1. low-density a-InGaZnO₄ (ρ = 5.24 g/cm³), O atom (bonded to 3 In; 3.95 Å from the defect) at interstitial H (charge +1; as a hydroxyl; nearest metals Zn at 2.5 Å, In at 2.7 Å, Ga at 3.2 Å, Ga at 3.4 Å and Zn at 3.5 Å): r²SCAN (remark: such values missed their lab check; a learned potential made the glass) ¹⁷O quadrupole coupling constant (C_Q) 4.71 MHz, quadrupole asymmetry parameter η 0.61
2. amorphous In-Ga-Zn oxide (In:Ga:Zn = 2:1:1), O atom (bonded to 4 In at 2.10 to 2.25 Å), defect-free, quenched sample 7: r2SCAN with semicore states (remark: such values missed their lab check; a learned potential made the glass) ¹⁷O quadrupole coupling constant (C_Q) -1.01 MHz
3. In-Ga-Zn oxide (amorphous, 1:1:2 metal atomic ratio), O atom (bonded to 2 In and 2 Zn at 1.94 to 2.30 Å), quenched sample no. 3, free of defects: HSE06 on r2SCAN geometries (remark: such values missed their lab check; a learned potential made the glass) ¹⁷O quadrupole coupling constant (C_Q) -2.42 MHz
4. In₂O₃ in the amorphous phase, O atom (of a hydroxyl; neighbours In at 2.18 Å (which has 5 O), In at 2.19 Å (5 O), In at 2.29 Å (7 O); H at 1.001 Å; 1.0 Å from the defect) at interstitial H (charge +1; as a hydroxyl; nearest metals In at 2.5 Å, In at 2.5 Å, In at 2.7 Å, In at 2.8 Å and In at 2.9 Å): HSE06 on r2SCAN geometries (remark: such values missed their lab check; a learned potential made the glass) ¹⁷O quadrupole coupling constant (C_Q) -4.76 MHz, quadrupole asymmetry parameter η 0.10
5. amorphous In-Ga-Zn oxide (In:Ga:Zn = 3:1:2), O atom (bonded to 3 In and 1 Zn at 1.94 to 2.27 Å), defect-free, quenched sample 2: r²SCAN (remark: such values missed their lab check; a learned potential made the glass) ¹⁷O quadrupole coupling constant (C_Q) -3.13 MHz, quadrupole asymmetry parameter η 0.88
6. In-Ga-Zn oxide (amorphous, 3:1:1 metal atomic ratio), O atom (bonded to 2 In and 2 Ga; 3.02 Å from the defect) at an O vacancy holding one H (charge -1; as H on metal; the missing O was bonded to 2 In and 2 Zn; nearest metals Ga at 1.6 Å, In at 1.6 Å, Zn at 2.1 Å, Ga at 3.2 Å and Zn at 3.4 Å): LAK on r2SCAN geometries (remark: such values missed their lab check; a learned potential made the glass; it may ionize in a larger cell; metals trap two of the electrons, and in HSE06 such forms are almost never as stable as charge +1) ¹⁷O quadrupole coupling constant (C_Q) 3.37 MHz
7. In-Ga-Zn oxide (amorphous, 2:2:1 metal atomic ratio), O atom (bonded to 2 In, 1 Ga and 1 Zn; to 2 In and 1 Ga without the defect; 3.89 Å from the defect) at interstitial H (charge +1; as a hydroxyl; nearest metals Zn at 2.4 Å, Zn at 2.4 Å, In at 2.7 Å, In at 3.4 Å and Ga at 3.5 Å): HSE06 on r2SCAN geometries (remark: such values missed their lab check; a learned potential made the glass) ¹⁷O quadrupole coupling constant (C_Q) 3.94 MHz
8. indium zinc oxide (amorphous, 2 In per 1 Zn), O atom (bonded to 4 In; 2.60 Å from the defect) at an O vacancy holding one H (charge +1; as H on metal; the missing O was bonded to 3 In and 1 Zn; nearest metals Zn at 2.2 Å, In at 2.2 Å, In at 2.3 Å, In at 2.3 Å and Zn at 3.4 Å): LAK on r2SCAN geometries (remark: such values missed their lab check; a learned potential made the glass) ¹⁷O quadrupole coupling constant (C_Q) 3.29 MHz
9. In-Ga-Zn oxide (amorphous, 2:3:1 metal atomic ratio), O atom (bonded to 3 Ga; 2.78 Å from the defect) at interstitial H (charge +1; as a hydroxyl; nearest metals Ga at 2.4 Å, Zn at 2.8 Å, In at 2.8 Å, In at 3.4 Å and In at 3.5 Å): r²SCAN (remark: such values missed their lab check; a learned potential made the glass) ¹⁷O quadrupole coupling constant (C_Q) 5.45 MHz, quadrupole asymmetry parameter η 0.12
10. amorphous In-Ga-Zn oxide (In:Ga:Zn = 1:3:2), O atom (bonded to 2 Ga and 1 Zn; 2.50 Å from the defect) at interstitial H (charge -1; as H on metal; nearest metals Ga at 1.6 Å, Zn at 1.8 Å, Ga at 3.0 Å, Ga at 3.3 Å and Zn at 3.4 Å): r²SCAN (remark: such values missed their lab check; a learned potential made the glass; usually not the lowest form at this charge) ¹⁷O quadrupole coupling constant (C_Q) 5.16 MHz, quadrupole asymmetry parameter η 0.46
11. In-Ga-Zn oxide (amorphous, 1:3:6 metal atomic ratio), O atom (bonded to 4 Zn; 2.72 Å from the defect) at interstitial H (charge -1; as H on metal; nearest metals Zn at 1.6 Å, Zn at 1.7 Å, Zn at 2.7 Å, Zn at 3.0 Å and Zn at 3.0 Å): HSE06 on r2SCAN geometries (remark: such values missed their lab check; a learned potential made the glass; usually not the lowest form at this charge) ¹⁷O quadrupole coupling constant (C_Q) 2.09 MHz
12. indium gallium oxide (amorphous, 1 In per 5 Ga), O atom (bonded to 1 In and 3 Ga at 1.93 to 2.11 Å), quenched sample no. 2, free of defects: r²SCAN (remark: such values missed their lab check; a learned potential made the glass) ¹⁷O quadrupole coupling constant (C_Q) 1.59 MHz, quadrupole asymmetry parameter η 0.65